Simulation summary

Within r2SCAN+rVV10, tetragonal TlS [I4/mcm] is found to have a modulus of rigidity of 15 GPa and a Young's modulus of 40 GPa. Sn₂GaSb [I4̄2d, No. 122] was studied in r2SCAN+rVV10, where its modulus of rigidity equals 27 GPa and its Young's modulus equals 68 GPa. Nb₃Y₂CeO₁₂ [C2/c, No. 15] was studied in r2SCANh (remark: the magnetic order is undecided), where its maximum magnetic moment on an individual atom equals 0.94 μ_B, its magnetization equals 0.05 T and its ferromagnetic stabilization energy relative to the lowest competing magnetic order equals 0.0 meV per magnetic atom. Ca2AuN [Cmcm] was studied in r2SCAN meta-GGA, where its magnetic moment equals 0.0 μB/atom.